DFT results

| formula | symmetry | system | theory | remark | defect formation energy with EF halfway between the VBM and CBM [eV] |
|---|---|---|---|---|---|
| MgSr2TeO6 | C2/m | H in an interstitial position, in the growth that favours it most | r2SCAN with HSE06 band edges | further charges may be stable | 0.98 |